Computed values

- tetragonal lead strontium titanium oxide PbSrTi2O6 (space group P4mm, no. 99): PBE mean atomic volume 13 Å3/atom
- WMnO4 (space group Cmmm): PW91 net magnetic moment μ 0.7 Bohr magnetons per atom
- BeHg2Mg2Te5 (space group R3m): PBE (remark: doubtful: the gap is so narrow that the bands may be inverted) conduction-band effective mass 0.04 m_0
- tetragonal WMoGe2Si2 (space group P4mm, no. 99): PBE DOS within ~0.2 eV of E_F 0.159 states/eV per atom